Calculated properties

At the DFT-PBE level, B<sub>2</sub>NP [No. 156] shows an incompressibility of 206 GPa.
At the DFT-PBE level, CdZnW2O8 [P2] shows an incompressibility of 114 GPa.
At the DFT-PBEsol level, TiPtSi [No. 62] shows an incompressibility of 206 GPa.
According to DFT (r2SCAN), Ru [Fm-3m] has an incompressibility of 333 GPa. Experiment gives Ru (P63/mmc) a bulk modulus of 320.8 GPa (298 K, isothermal).
At the EAM (force field) level, fcc Ti shows an incompressibility of 99 GPa. Experiment gives Ti (α (hcp), P63/mmc) a bulk modulus of 105.1 GPa.
At the PET-MAD-S 1.6 (machine-learned potential) level, K<sub>3</sub>Li<sub>3</sub>PAs [No. 160] shows an incompressibility of 19 GPa.
At the MACE-MPA-0 (machine-learned potential) level, Pt2NI [P-4m2] shows an incompressibility of 71 GPa.
According to SevenNet-0 (machine-learned potential), TiW<sub>3</sub>C<sub>2</sub> [No. 194] has an incompressibility of 173 GPa.